DFT results

crystal; space group; functional; result; experiment
AcPd2Ge2; I4/mmm, tetragonal; r²SCAN; "mass per unit volume 9.47 g/cm³; energy relative to competing phases -40 meV/atom; crystal binding energy relative to isolated atoms 4.74 eV/atom; total DOS at the Fermi energy 0.52 per eV per atom"; -
Li5O2(OH); P-1, triclinic; r²SCAN; "mass per unit volume 1.94 g/cm³; crystal binding energy relative to isolated atoms 3.92 eV/atom"; -
Cs2AgBiBr6; Fm-3m; r²SCAN+rVV10; "mass per unit volume 4.97 g/cm³; energy relative to competing phases -5 meV/atom; crystal binding energy relative to isolated atoms 2.92 eV/atom"; -
Li3PO4; P6_3mc, hexagonal; r²SCAN+rVV10; "mass per unit volume 2.54 g/cm³; energy relative to competing phases 16 meV/atom; crystal binding energy relative to isolated atoms 5.08 eV/atom"; Li3PO4 (lithiophosphate, Pmn21): density 2.478 g/cm³
CoBe3; Pm-3m, cubic; GGA-PBE; "mass per unit volume 4.28 g/cm³; energy relative to competing phases 28 meV/atom; crystal binding energy relative to isolated atoms 4.28 eV/atom; total DOS at the Fermi energy 0.57 per eV per atom"; -
Ni2Th2CmN5; Immm; r²SCAN; "mass per unit volume 11.13 g/cm³; crystal binding energy relative to isolated atoms 6.06 eV/atom; total DOS at the Fermi energy 0.265 per eV per atom"; -
BaLaGe; Pnma, orthorhombic; r²SCAN; "mass per unit volume 5.62 g/cm³; energy relative to competing phases 55 meV/atom; crystal binding energy relative to isolated atoms 3.96 eV/atom; total DOS at the Fermi energy 0.41 per eV per atom"; -
KAuS2; P4/mbm, tetragonal; r²SCAN+rVV10; "mass per unit volume 5.19 g/cm³; energy relative to competing phases -35 meV/atom; crystal binding energy relative to isolated atoms 3.41 eV/atom"; -
LaNiGa2; Cmmm; r²SCAN; "mass per unit volume 7.09 g/cm³; energy relative to competing phases -7 meV/atom; crystal binding energy relative to isolated atoms 4.24 eV/atom; total DOS at the Fermi energy 0.64 per eV per atom"; -
CsAlTiO4; F-43m, cubic; r²SCAN; "mass per unit volume 3.27 g/cm³; energy relative to competing phases 6 meV/atom; crystal binding energy relative to isolated atoms 5.97 eV/atom"; -
TlCuIn2Se4; R3m, rhombohedral; r²SCAN; "mass per unit volume 6.74 g/cm³; crystal binding energy relative to isolated atoms 3.18 eV/atom"; -
langbeinite-type Cs2Mg2Mo3O12; -; r²SCAN; "mass per unit volume 4.10 g/cm³; energy relative to competing phases -30 meV/atom; crystal binding energy relative to isolated atoms 5.38 eV/atom"; -